Computed values

With r2SCAN on HSE06 geometries, we obtain for a Hg_C center in C (Fd-3m, cubic) (charge -1, spin 1/2, about C3v symmetry, nucleus: C with 4 C at 1.52 to 1.55 Å, 5.39 Å from the atom with the most spin, mean of 3 alike) a net unpaired spin inside the atomic Voronoi polyhedron of 0.012 electrons.
Calculations on K substituting for Au at the Σ7 (321)[-111] symmetric tilt grain boundary in fcc Au (one K atom per 0.32 nm² of boundary, pulled along its normal at 0 K with the lateral lattice held, 44-site bicrystal 5.1 Å across at its narrowest with boundaries 12 Å apart, strain counted from the clean bicrystal's length, tension positive) with r2SCAN (remark: not fully relaxed; a rearranged structure's, as it has already given way in part) yield a normal stress at 22.5% elongation of 4.3 GPa and a normal stress at 24% elongation of 4.7 GPa.
Calculations on La2O3(0001) (hexagonal), starting from the bare surface, with 5.8 O per square nanometre exchanged for 2 Br apiece (1.20 nm² surface cell) with r2SCAN+rVV10 (remark: a rebuilt layer, which a real surface needn't reach; from a provisional projection) yield a mean ICOHP per Br–La bond for added Br coordinated to 4 La and lying more than 0.6 Å below at least one of them of -1.78 eV and a bond order (ICOBI) averaged over the bonds from added Br to its La neighbours (4 bonded, one or more over 0.6 Å higher than the Br) of 0.28.
With r2SCAN+rVV10 on rev-vdW-DF2 geometries, we obtain for an ordered monolayer of the thiol C18H38S (R-SH → RS* + H*, R = octadecyl, H* on a surface anion) on clean (1-102) facet of α-phase Al2O3 (1-molecule cell, 4.11 molecules/nm²) (remark: this kind of calculation missed its lab check; such changes were mostly too negative) a coating-induced work function change Δφ from the vacuum level shift under flat-band conditions of 0.31 eV.